First-principles data

crystal & symmetry & case & method & computed E$_{g}$ (direct) [eV] \\
\hline
vacancy-ordered double perovskite cesium hexabromostannate(IV) & Fm$\bar{3}$m & - & HSE06@PBE & 2.369 \\
α-GeTe & R3m & (11-20) surface, 12.5 Å film & DFT (PBEsol) & 0.626 \\